First-principles data

We ran r2SCAN+rVV10 on beryllium on the boron site in freestanding monolayer h-BN and found that its most stable charge with Fermi level in mid gap is -1 e.
When CO-for-S substitution in a suspended 2H-MoS$_2$ monolayer is calculated with dielectric-dependent range-separated hybrid r2SCAN, the most stable charge with Fermi level in mid gap is 0.00 e, the highest stable charge is 1 e and the lowest stable charge is -1 e.
We ran HSE06 hybrid DFT on an Si atom at an interstitial site inside a suspended 2H-WSe$_2$ monolayer and found that its most stable charge with Fermi level in mid gap is 0.00 e and its only stable charge is 0.00 e.
When vanadium on W's site beside C on S's site in free-standing monolayer 2H-WS2 is calculated with HSE06 hybrid DFT, the most stable charge with Fermi level in mid gap is -1 e, the highest stable charge is 0.00 e and the lowest stable charge is -1 e.
We ran dielectric-dependent range-separated hybrid r2SCAN on In-site Si in free-standing InSe single layer and found that its most stable charge with Fermi level in mid gap is 1 e, its highest stable charge is 1 e and its lowest stable charge is -1 e.
When single Te vacancy in a freestanding 2H-MoTe$_2$ monolayer is calculated with rev-vdW-DF2, the most stable charge with Fermi level in mid gap is 0.00 e.
We ran dielectric-dependent range-separated hybrid r2SCAN on an Ni atom at an interstitial site inside a suspended 2H-MoSe$_2$ monolayer (remark: a charge is only barely stable) and found that its most stable charge with Fermi level in mid gap is 0.00 e, its highest stable charge is 1 e and its lowest stable charge is -1 e.
We ran rev-vdW-DF2 on Al_ad on free-standing ML phosphorene and found that its most stable charge with Fermi level in mid gap is 1 e.
We ran r2SCAN+rVV10 on Ni at the Pd site of monolayer PdS$_2$ in the pentagonal phase (free-standing) and found that its most stable charge with Fermi level in mid gap is 0.00 e.
We ran r2SCAN+rVV10 on a vacancy of Mo in free-standing monolayer MoSSe (Janus 2H) and found that its most stable charge with Fermi level in mid gap is 0.00 e.
When the Cl adatom defect in free-standing monolayer MoSi$_2$N$_4$ is calculated with HSE06 hybrid DFT, the most stable charge with Fermi level in mid gap is -1 e, the highest stable charge is 0.00 e and the lowest stable charge is -1 e.
When W on Pt's site in free-standing monolayer 1T-PtSe2 is calculated with dielectric-dependent range-separated hybrid r2SCAN, the most stable charge with Fermi level in mid gap is 0.00 e, the highest stable charge is 1 e and the lowest stable charge is -1 e.